{"compound": "RbKTe3", "space_group": "Pmmn", "method": "r2SCAN", "density [g/cm³]": 4.35, "energy above competing phases [meV/atom]": 10, "cohesive energy [eV/atom]": 2.54}
{"compound": "BaYAgS3", "space_group": "C2/m, no. 12", "method": "r2SCAN+rVV10", "density [g/cm³]": 4.88, "energy above competing phases [meV/atom]": 17, "cohesive energy [eV/atom]": 5.07}
{"compound": "ordered TlW1.5Mo1.5Te3", "space_group": "P-6, no. 174", "method": "r2SCAN", "density [g/cm³]": 8.89, "energy above competing phases [meV/atom]": -7, "cohesive energy [eV/atom]": 4.45}
{"compound": "ordered In0.5Ga0.5TeI", "space_group": "P3m1, no. 156", "method": "r2SCAN+rVV10", "density [g/cm³]": 5.18, "energy above competing phases [meV/atom]": 31, "cohesive energy [eV/atom]": 2.74}
{"compound": "Cs2LiAs", "space_group": "Cmcm, no. 63", "method": "r2SCAN", "density [g/cm³]": 3.83, "energy above competing phases [meV/atom]": -10, "cohesive energy [eV/atom]": 2.03}
{"compound": "Rb2TiF6", "space_group": "P-3m1, no. 164", "experimental value": "density 3.6 g/cm³", "method": "r2SCAN", "density [g/cm³]": 3.84, "energy above competing phases [meV/atom]": -71, "cohesive energy [eV/atom]": 4.81}
{"compound": "beta-TlB3O5", "method": "r2SCAN+rVV10", "density [g/cm³]": 4.97, "energy above competing phases [meV/atom]": 9, "cohesive energy [eV/atom]": 6.31}
{"compound": "CuCl2", "space_group": "P2_1/c, no. 14", "experimental value": "CuCl2 (C2/m): cohesive energy 192.4 kcal/mol (298 K); CuCl2 (tolbachite, C2/m): density 3.4 g/cm³", "method": "r2SCAN", "density [g/cm³]": 3.73, "cohesive energy [eV/atom]": 2.84}
{"compound": "Li3CuO2(O2)", "space_group": "Cmcm, no. 63", "method": "PBE", "density [g/cm³]": 3.30, "energy above competing phases [meV/atom]": 67, "cohesive energy [eV/atom]": 3.84, "states at Fermi level [per eV per atom]": 0.30}
{"compound": "CuMg(OH)4", "space_group": "Pm, no. 6", "method": "r2SCAN+D3", "density [g/cm³]": 3.07, "energy above competing phases [meV/atom]": 77}
{"compound": "KNaO", "space_group": "P4/nmm, no. 129", "method": "PBE", "density [g/cm³]": 2.52, "energy above competing phases [meV/atom]": 15, "cohesive energy [eV/atom]": 2.78}
{"compound": "CsHgBi", "space_group": "Cmcm, no. 63", "method": "PBE", "density [g/cm³]": 5.96, "energy above competing phases [meV/atom]": 27, "cohesive energy [eV/atom]": 1.42}
{"compound": "CsAuCl3", "space_group": "P2_1, no. 4", "system": "treated as non-magnetic", "method": "r2SCAN+rVV10", "density [g/cm³]": 4.48, "cohesive energy [eV/atom]": 2.96}
{"compound": "MnAlCrO4", "space_group": "Imma", "method": "r2SCAN+U", "density [g/cm³]": 4.56, "energy above competing phases [meV/atom]": -4}
{"compound": "Ba5PdPb2", "space_group": "Fmmm, no. 69", "method": "r2SCAN", "density [g/cm³]": 6.00, "energy above competing phases [meV/atom]": 72, "cohesive energy [eV/atom]": 3.12, "states at Fermi level [per eV per atom]": 0.58}
{"compound": "AuGa2Bi", "space_group": "P-3m1, no. 164", "method": "PBE", "density [g/cm³]": 9.48, "energy above competing phases [meV/atom]": 82, "cohesive energy [eV/atom]": 2.80, "states at Fermi level [per eV per atom]": 0.46}
{"compound": "PtSi2P2", "space_group": "P21/c", "method": "HSEsol", "density [g/cm³]": 6.41}
{"compound": "CuNiBr3Cl", "space_group": "Pc, no. 7", "method": "r2SCAN+U+rVV10", "density [g/cm³]": 4.77, "energy above competing phases [meV/atom]": 37}
{"compound": "Y2MgPtO6", "space_group": "P2_1/c, no. 14", "system": "treated as non-magnetic", "method": "r2SCAN+rVV10", "density [g/cm³]": 7.19, "cohesive energy [eV/atom]": 6.21}
{"compound": "half-Heusler ScNiBi", "space_group": "F-43m", "method": "PBE", "density [g/cm³]": 8.47, "energy above competing phases [meV/atom]": -142, "cohesive energy [eV/atom]": 4.44}
{"compound": "BeCN2", "space_group": "P-4m2", "method": "r2SCAN", "density [g/cm³]": 3.36, "energy above competing phases [meV/atom]": 254, "cohesive energy [eV/atom]": 5.59}
{"compound": "RbAu", "space_group": "F-43m, no. 216", "experimental value": "RbAu (CsCl type, Pm-3m): density 6.78 g/cm³", "method": "PBE", "density [g/cm³]": 3.75, "energy above competing phases [meV/atom]": 113, "cohesive energy [eV/atom]": 2.07}
{"compound": "Cs4CuO4", "space_group": "P-1", "method": "r2SCAN", "density [g/cm³]": 4.94, "energy above competing phases [meV/atom]": 62, "cohesive energy [eV/atom]": 3.09}
{"compound": "Ca2ZrGeN4", "space_group": "I-4", "method": "r2SCAN", "density [g/cm³]": 4.19, "energy above competing phases [meV/atom]": 172, "cohesive energy [eV/atom]": 5.22}
{"compound": "Pb2FeTaO6", "space_group": "R3m", "method": "r2SCAN+U", "density [g/cm³]": 9.51, "energy above competing phases [meV/atom]": 36}
{"compound": "ZrCl", "space_group": "R-3m", "method": "LDA", "density [g/cm³]": 4.93, "states at Fermi level [per eV per atom]": 0.32}
{"compound": "GdBN2", "space_group": "R-3m, no. 166", "experimental value": "GdBN2 (rhombohedral, R-3c): density 7.06 g/cm³ (X-ray density, X-ray diffraction)", "method": "PBE", "density [g/cm³]": 5.46, "energy above competing phases [meV/atom]": 101, "cohesive energy [eV/atom]": 6.43}
{"compound": "CaMg4O5", "space_group": "C2/m", "method": "r2SCAN", "density [g/cm³]": 3.52, "energy above competing phases [meV/atom]": 72, "cohesive energy [eV/atom]": 5.26}
{"compound": "scheelite-type ZrGeO4", "method": "r2SCAN", "density [g/cm³]": 6.02, "energy above competing phases [meV/atom]": -15, "cohesive energy [eV/atom]": 6.29}
{"compound": "Föppl-structure Li2O2", "experimental value": "density 2.31 g/cm³", "method": "r2SCAN+U", "density [g/cm³]": 2.39}
{"compound": "YCu4Cd", "space_group": "F-43m", "method": "r2SCAN", "density [g/cm³]": 8.26, "cohesive energy [eV/atom]": 3.71, "states at Fermi level [per eV per atom]": 0.424}
{"compound": "AgInTe2", "space_group": "Ibam, no. 72", "experimental value": "AgInTe2 (I-42d): cohesive energy 2.68 eV per atom (heat of atomization); AgInTe2 (chalcopyrite, I-42d): density 6.12 g/cm³ (X-ray)", "method": "r2SCAN+rVV10", "density [g/cm³]": 6.37, "cohesive energy [eV/atom]": 2.98}